Calculated properties

Gd3Sb5O12 in I-43m was studied in r²SCAN, where its d ln M/d ln V equals 0.01 and its bulk modulus B equals 68.3 GPa.
Within r²SCAN, Sc₂Zn₂Ga in Cmmm is found to have a scandium electric field gradient (V_zz) of -1.27 ×10²¹ V/m², a (V_xx − V_yy)/V_zz at the Sc site of 0.28, a Sc quadrupolar coupling constant C_Q (absolute value) of 6.76 MHz, a maximum scandium nuclear quadrupole resonance (NQR) frequency of 1.44 MHz, a zinc electric field gradient (V_zz) of 5.94 ×10²¹ V/m² and a (V_xx − V_yy)/V_zz at the Zn site of 0.65.
SrIn₂S₄ in Cmcm was studied in r²SCAN with spin–orbit coupling, where its spin splitting ΔE_VB equals 0.00 meV, its valence-band linear Rashba/Dresselhaus spin-splitting coefficient equals 0.00 eV Å, its conduction-band spin splitting equals 0.00 meV and its spin-splitting strength α in the conduction band equals 0.00 eV Å.
Within r²SCAN, LaMgSn in P4/nmm is found to have a La magnetic moment of 0.32 Bohr magnetons, a Mg magnetic moment of 0.04 Bohr magnetons and a Sn magnetic moment of -0.05 Bohr magnetons.
Within r²SCAN+rVV10, C₇H₆N₆O₆ in P1̄ is found to have a mean atomic volume of 9.5 Å³/atom.
Within r²SCAN shifted to the HSE06 gap, Ag₃PdSc₃O₈ in C2/m is found to have a static index of refraction (electronic only) of 2.28, an electronic part of the relative permittivity (ε_el) of 5.18, a refractive index at a wavelength of 589 nm of 2.44, a Δn (long-wavelength limit) of 0.122, a birefringence at 589 nm of 0.182 and a photon energy at which the direct absorption coefficient reaches 1 μm⁻¹ of 2.40 eV.
Within r²SCAN shifted to the HSE06 gap, huntite-type YGa₃(BO₃)₄ is found to have a static index of refraction (electronic only) of 1.77, an electronic part of the relative permittivity (ε_el) of 3.13, a refractive index at a wavelength of 589 nm of 1.79, a Δn (long-wavelength limit) of 0.062, a birefringence at 589 nm of 0.065 and an Abbe number V_d of 67.
LaRhCu₂ in Pmmn was studied in r²SCAN, where its mean atomic volume equals 17.8 Å³/atom.
Within r²SCAN, CrFe₂Ni₉ in P4/mmm is found to have a mean Cr Bader volume of 9.8 Å^3, a mean Fe Bader volume of 10.1 Å^3 and a mean Ni Bader volume of 11.3 Å^3.
Within r²SCAN, ordered Fe₅Ga₀.₅Al₂.₅ in I422 is found to have a nearest-neighbour Fe–Fe distance of 2.33 angstrom, a nearest-neighbour bond length d(Ga–Al) of 2.33 angstrom and a nearest-neighbour bond length d(Fe–Al) of 2.42 angstrom.
Within r²SCAN, AcPa2O6 in P-3m1 is found to have a nearest-neighbour bond length d(Pa–O) of 2.19 angstrom and a nearest-neighbour bond length d(Ac–O) of 2.53 angstrom.
NaTl2Cr3F12 in C2/m was studied in HSE06, where its calculated energy gap equals 4.87 eV.